DFT results

ZnGaSnBi$_{3}$ (space group Imm2) by HISS → calculated energy gap 0.00 eV
3C-SiC (space group F-43m) by GW (G₀W₀@PBE) → calculated energy gap 2.22 eV; vs lab value: band gap 2.36 eV (3C, approximate)